DFT results

vapor-phase ligand metathesis of ScBr3 with AlH3 giving ScHBr2 and AlH2Br by ωB97X-D3(BJ) -> newly formed Sc–H bond distance in product 1 1.78 Å, Sc-H Mayer BO (bond formed, product 1) 0.97, Hirshfeld charge of Sc in the first product 0.65 e, new Al–Br bond length in the second product 2.25 Å, BO_Mayer(Al–Br) of the new bond in product 2 1.18, Hirshfeld atomic charge of Al in the second reaction product 0.49 e
gaseous ScH2(OH), name: dihydrido(hydroxo)scandium by ωB97X-D3(BJ) -> center–ligand internuclear distance R(Sc–H) 1.838 Å, Sc–O separation 1.846 Å, angle between two Sc–H bonds 121 degrees, θ(H–Sc–O) 119 degrees
gaseous ScH2(NH2), name: amidodihydridoscandium by ωB97X-D3(BJ) -> center–ligand internuclear distance R(Sc–H) 1.840 Å, Sc–N separation 1.960 Å, angle between two Sc–H bonds 122 degrees, θ(H–Sc–N) 119 degrees
the gas-phase ligand exchange ScBr3 + AlH(CH3)2 → ScHBr2 + Al(CH3)2Br by ωB97X-D3(BJ) -> newly formed Sc–H bond distance in product 1 1.78 Å, Sc-H Mayer BO (bond formed, product 1) 0.97, Hirshfeld charge of Sc in the first product 0.65 e, new Al–Br bond length in the second product 2.27 Å, BO_Mayer(Al–Br) of the new bond in product 2 1.12, Hirshfeld atomic charge of Al in the second reaction product 0.55 e